Simulation summary

| Crystal | Space group | Theory | Remark | Result |
|---|---|---|---|---|
| ordered Cs₀.₅Rb₀.₅H | P4/mmm | PBEsol+D3(BJ) | - | reciprocal of the direction-averaged inverse hole effective mass 0.383 m0; Hill-averaged shear modulus G_H 13.76 GPa; Hill Young's modulus E_H 32.79 GPa; C11 56.85 GPa; C12 -2.11 GPa |
| Ag2HfWO6 | R3 | PBEsol | doubtful | reciprocal of the direction-averaged inverse hole effective mass 1.990 m0 |